Calculated properties

Ba₂SrWO₆(01-12) in No. 148, O-terminated, with 2 Ba beneath, from the bulk band edges
functional: r2SCAN meta-GGA
ionisation energy: 4.4 eV

BaBiO2Cl in Cmcm, (010) surface, ending in Cl over Ba, from the bulk band edges
functional: r2SCAN meta-GGA
ionisation energy: 6.1 eV

SrNi(CN)4·5H2O in C2/m, (010) surface, ending in 2 H over 2 H and 2 N, from the bulk band edges
functional: r2SCAN+rVV10
ionisation energy: 6.3 eV

betaI-Li₂CoSiO₄(100), LiCoO₂-terminated, with SiO beneath, from the bulk band edges
functional: r2SCAN+U
ionisation energy: 5.7 eV